DFT results

When MgSnTeO6 (P312) is calculated with PBEsol+D3(BJ)+U, the CBM effective mass is 0.31 mₑ.
When YAgSe2 (P-421m) is calculated with SCAN+rVV10, the CBM effective mass is 0.36 mₑ.
We ran rSCAN on As4SeS3Cl4 (Cm) and found that its CBM effective mass is 0.52 mₑ.
When AlInV2O8 (C2/m) is calculated with GGA-PBEsol (remark: doubtful), the CBM effective mass is 4.30 mₑ.
When Ba2AlTaO6 (Fm-3m) is calculated with GGA-PBEsol, the CBM effective mass is 0.84 mₑ.
We ran GGA-PBEsol on GaAl2NP2 (Cm) and found that its CBM effective mass is 0.36 mₑ.
When Ca3NbVO8 (Cm) is calculated with r2SCAN meta-GGA (remark: doubtful), the CBM effective mass is 4.08 mₑ.
We ran r2SCAN meta-GGA on SrMgC2O6 (R-3) and found that its CBM effective mass is 1.43 mₑ.